Cu$_{4}$ZnMn$_{2}$O$_{8}$Te [No. 12] | r2SCAN+U | theoretical band gap: 0.41 eV
LuCu$_{7}$O$_{12}$ [No. 204] | r2SCAN+U | theoretical band gap: 0.70 eV
CsSr$_{4}$YAs$_{4}$ [No. 11] | r²SCAN | theoretical band gap: 1.41 eV
triclinic Al3BiTe6 [P1, #1] | r2SCAN+rVV10 | theoretical band gap: 0.59 eV
Be$_{4}$SiC$_{3}$ [No. 166] | HSE06 | theoretical band gap: 1.87 eV
NaGaAl$_{2}$As$_{2}$Se$_{2}$ [No. 115] | HSE06 | theoretical band gap: 2.14 eV
MgGe(OH)$_{6}$ [No. 148] | HSE06+D3 | theoretical band gap: 6.88 eV
Cu$_{3}$O$_{2}$(BO$_{3}$) [No. 14] | HSE06 | theoretical band gap: 1.41 eV
Rb2NaMoO3F3 [R3m], no spin | HSE06 | theoretical band gap: 5.47 eV
K3RhO2 [Pnma] | HSE06 | theoretical band gap: 3.25 eV
HfZr2O6 [Pca21] | r²SCAN | theoretical band gap: 4.42 eV
La2Sc4O9 [C2/m] | r²SCAN | theoretical band gap: 3.41 eV